Computed values

Task: estimate the DFT (r2SCAN) result for MoN in P63/mmc (-2.4% biaxial strain in the (0001) plane, other dimensions held) (remark: without LO-TO splitting).
Answer: highest-frequency Γ mode without LO–TO splitting 661 1/cm

Q: What does PET-MAD-S 1.6 (machine-learned potential) give for CdZn5O6 in Cm (+2.4% biaxial strain in the (100) plane, other dimensions held)?
A: The elastic strain energy is 12.70 meV/atom and the average in-plane stress (σxx + σyy)/2 (tensile > 0) is 6.527 GPa.

Q: What does DFT-PBE give for Ni5AgIn6 in Pmmm (+4.5% shear strain between [100] and [010])?
A: The average nearest-neighbor distance is 2.634 Å, the shortest Ni nearest-neighbour distance is 2.601 Å and the distance from nickel to the furthest atom in its first coordination sphere is 2.828 Å.

Q: What does DFT (r2SCAN) give for Ni2GeO4 in Fd-3m?
A: The total magnetic moment per atom is 0.57 μ_B/atom.